Crystal & Symmetry & Functional & K$_{0}$ [GPa] \\
\hline
TaFeSi$_{2}$ & #71 & DFT (r2SCAN) & 208 \\
Ba$_{4}$Ga$_{3}$Si & #25 & DFT (r2SCAN) & 25 \\
AlGeS & #63 & DFT (r2SCAN) & 18 \\
MgZr$_{2}$O$_{5}$ & #63 & DFT (r2SCAN) & 154 \\